DFT results

At the DFT (r2SCAN) level, tetragonal LaMgCuSn2 (space group I-4m2) shows a density of 6.40 g/cm³.

According to DFT (r2SCAN), orthorhombic Y3ScCSb2 (space group Immm) has a bulk modulus of 79 GPa.